First-principles data

We ran PBEsol+DMFT on Nb substituting for Si in Ni$_{2}$SiO$_{4}$ (Fd$\bar{3}$m) (1 in every 4 substituted) and found that its largest paramagnetic-state d-shell local moment at long times is 1.879 μ_B and its largest equal-time local magnetic moment of any d shell is 1.912 μ_B. We ran PBEsol+DMFT on Pd substituting for B in Mg3BN3 (P63/mmc) (1 in 8) and found that its largest paramagnetic-state d-shell local moment at long times is 0.127 μ_B and its largest equal-time local magnetic moment of any d shell is 0.779 μ_B.